DFT results

1. monoclinic Ca₂LiO₆Ru (space group P2₁/c, no. 14), neutral vacancy on the calcium sublattice (V(Ca)), 40 atoms per supercell: r2SCAN density of states N(E) averaged over approximately EF ± 0.4 eV 0.341 states/eV per atom, spin polarisation in the vicinity of the Fermi level 44.72 %, net spin magnetisation per cell 1.983 μB, maximum local spin moment 0.412 μB
2. rhombohedral Mg₄Pd₃ (space group R3̄, no. 148), silver replacing palladium (Ag(Pd)), 1 of 12 replaced: PBEsol (remark: doubtful) density of states N(E) averaged over approximately EF ± 0.4 eV 0.376 states/eV per atom
3. orthorhombic GaSb₃SnZn (space group Imm2, no. 44), neutral vacancy on the antimony sublattice (V(Sb)) (next to 2 Sn and 2 Zn), 30 atoms per supercell: MS-B86bl density of states N(E) averaged over approximately EF ± 0.4 eV 0.198 states/eV per atom
4. Si2C (space group Cm), B substituting for C (site 1 of 4), 1 in 12: PBEsol density of states N(E) averaged over approximately EF ± 0.4 eV 0.144 states/eV per atom
5. tetragonal FeLaP₂Ru (space group I4̄m2, no. 119): r2SCAN density of states N(E) averaged over approximately EF ± 0.4 eV 0.562 states/eV per atom
6. Ta8CuN9 (space group R3m), far pair: r2SCAN+SOC density of states N(E) averaged over approximately EF ± 0.4 eV 0.263 states/eV per atom, binding energy Eb of the defect pair (negative for attraction) -0.006 eV
7. tetragonal Ge₂HfTa₂Ti (space group I4mm, no. 107): PBEsol density of states N(E) averaged over approximately EF ± 0.4 eV 0.537 states/eV per atom
8. hexagonal BiC₂GaSc₄ (space group P6̄m2, no. 187), neutral vacancy on the bismuth sublattice (V(Bi)), 32 atoms per supercell: PBEsol density of states N(E) averaged over approximately EF ± 0.4 eV 0.487 states/eV per atom
9. triclinic Pt₄SSe₅Te₂ (space group P1, no. 1), neutral sulfur on the platinum site (S(Pt)) (site 4 of 4), 24 atoms per supercell: rVV10 density of states N(E) averaged over approximately EF ± 0.4 eV 0.332 states/eV per atom
10. CuAl7 (space group P4/mmm), Co substituting for Cu, 1 in 4: r2SCAN+rVV10 density of states N(E) averaged over approximately EF ± 0.4 eV 0.356 states/eV per atom
11. epsilon-Fe, substitutional aluminum impurity (Al(Fe)), 1 of 36 replaced: r2SCAN density of states N(E) averaged over approximately EF ± 0.4 eV 0.987 states/eV per atom, spin polarisation in the vicinity of the Fermi level -69.93 %, maximum local spin moment 2.628 μB
12. orthorhombic GeSi₃VW (space group Amm2, no. 38), molybdenum replacing tungsten (Mo(W)), 1 of 6 replaced: HSE06 density of states N(E) averaged over approximately EF ± 0.4 eV 0.272 states/eV per atom
13. TiAg2Al9 (space group P4/mmm): r2SCAN density of states N(E) averaged over approximately EF ± 0.4 eV 0.395 states/eV per atom
14. trigonal N₅TaTi₂W₂ (space group P3m1, no. 156), carbon replacing nitrogen (C(N)) (next to 3 Ta and 3 Ti), 1 of 20 replaced: SG4 density of states N(E) averaged over approximately EF ± 0.4 eV 0.431 states/eV per atom
15. tetragonal AgPt₅Si (space group P4/mmm, no. 123), neutral hydrogen at an interstitial site (Hᵢ), 28 atoms per supercell: PBEsol density of states N(E) averaged over approximately EF ± 0.4 eV 0.682 states/eV per atom
16. monoclinic As₂W (space group C2/m, no. 12), tin replacing tungsten (Sn(W)), 25% Sn doping: MS-PBEl density of states N(E) averaged over approximately EF ± 0.4 eV 0.396 states/eV per atom
17. rhombohedral CGe₅Si₄Sn₂ (space group R3, no. 146): BEEF-vdW density of states N(E) averaged over approximately EF ± 0.4 eV 0.132 states/eV per atom
18. MAX-phase CGaNb₂, mercury replacing gallium (Hg(Ga)), 1 of 8 replaced: r2SCAN density of states N(E) averaged over approximately EF ± 0.4 eV 0.394 states/eV per atom
19. tetragonal Al₂Mo₅Ti (space group P4̄m2, no. 115), silicon replacing aluminum (Si(Al)), 1 of 8 replaced: r2SCAN density of states N(E) averaged over approximately EF ± 0.4 eV 0.545 states/eV per atom
20. ScTaC2 (space group Pmmn), B substituting for C (next to 2 Sc and 4 Ta), 25% B: PBEsol density of states N(E) averaged over approximately EF ± 0.4 eV 0.276 states/eV per atom
21. (100) orthorhombic CuOY₃ surface (space group Cmcm, no. 63), 7.1 Å thin film: r2SCAN+D3(BJ)-ATM density of states N(E) averaged over approximately EF ± 0.4 eV 0.792 states/eV per atom
22. MnV4PtC2 (space group Immm): HSE06 density of states N(E) averaged over approximately EF ± 0.4 eV 0.312 states/eV per atom
23. trigonal GePdTi (space group P31m, no. 157), niobium replacing palladium (Nb(Pd)), 1 of 9 replaced: r2SCAN+SOC (remark: doubtful: the average over energy may be far from the value at the Fermi level itself, and can even change the other way) density of states N(E) averaged over approximately EF ± 0.4 eV 0.559 states/eV per atom
24. rhombohedral Ti₂V₁₁ (space group R3̄m, no. 166), neutral vacancy on the vanadium sublattice (v(V)) (6-fold site), 52 atoms per supercell: r2SCAN+rVV10 density of states N(E) averaged over approximately EF ± 0.4 eV 1.255 states/eV per atom
25. Ta4RhCo (space group P4/mcc): HSE06 density of states N(E) averaged over approximately EF ± 0.4 eV 0.625 states/eV per atom
26. hexagonal GeRu₃ (space group P6₃/mmc, no. 194): rev-vdW-DF2 (remark: doubtful: the average over energy may be far from the value at the Fermi level itself, and can even change the other way) density of states N(E) averaged over approximately EF ± 0.4 eV 1.354 states/eV per atom
27. tetragonal ordered In₀.₅Al₀.₅Se (space group I4/mcm, no. 140): r2SCAN density of states N(E) averaged over approximately EF ± 0.4 eV 0.110 states/eV per atom
28. Pd5InGe (space group P4/mmm), Li substituting for Pd (12-fold site), 1 in 20: PBEsol density of states N(E) averaged over approximately EF ± 0.4 eV 0.304 states/eV per atom
29. rhombohedral Mo₄Nb₃ (space group R3m, no. 160), neutral vacancy on the molybdenum sublattice (V(Mo)) (next to 7 Mo and 7 Nb), 28 atoms per supercell: MS-B86bl density of states N(E) averaged over approximately EF ± 0.4 eV 0.776 states/eV per atom
30. Au3Cu (space group Pm-3m), Cr substituting for Au, 1 in 24: r2SCAN density of states N(E) averaged over approximately EF ± 0.4 eV 0.286 states/eV per atom, spin polarisation in the vicinity of the Fermi level -0.65 %, net spin magnetisation per cell 4.097 μB, maximum local spin moment 3.820 μB
31. trigonal Ni₂P₂Sc (space group P3̄m1, no. 164), tantalum replacing scandium (Ta(Sc)), 1 of 6 replaced: PBEsol density of states N(E) averaged over approximately EF ± 0.4 eV 0.677 states/eV per atom
32. tetragonal BaFeLaO₄ (space group I4mm, no. 107), neutral barium on the lanthanum site (Ba(La)), 35 atoms per supercell: PBEsol density of states N(E) averaged over approximately EF ± 0.4 eV 0.315 states/eV per atom, spin polarisation in the vicinity of the Fermi level -51.30 %, net spin magnetisation per cell 16.63 μB, maximum local spin moment 2.820 μB